Computed values

Q: What does r2SCAN+rVV10 give for AlCu₂In₂Ni₂ (Amm2, orthorhombic) (remark: doubtful: it includes the strain energy of another functional's geometry)?
A: The mixing energy relative to Ni₂Cu₂Al₃ and Ni₂Cu₂In₃ in the I4mm structure is 44.03 meV/atom.